Crystal, Case, Method, Remark, Oxygen-17 quadrupolar coupling C_Q [MHz]
a-In–Ga–Zn–O with cation ratio In:Ga:Zn = 2:1:3, "O atom (bonded to 2 In and 2 Zn; 3.96 Å from the defect) at interstitial H (charge +1; as a hydroxyl; nearest metals Zn at 2.2 Å, Zn at 2.4 Å, Zn at 2.4 Å, Zn at 2.5 Å and Zn at 3.2 Å)", HSE06 on r²SCAN geometries, such values missed their lab check; a learned potential made the glass; includes a lasting rearrangement of the glass, 2.94
amorphous Ga-Zn oxide (Ga:Zn = 1:1), "O atom (bonded to 2 Ga and 1 Zn; 3.84 Å from the defect) at an O vacancy holding one H (charge +1; as H on metal; the missing O was bonded to 1 Ga and 3 Zn; nearest metals Zn at 2.0 Å, Zn at 2.0 Å, Ga at 2.1 Å, Zn at 2.1 Å and Ga at 3.2 Å)", HSE06 on r²SCAN geometries, such values missed their lab check; a learned potential made the glass, 5.02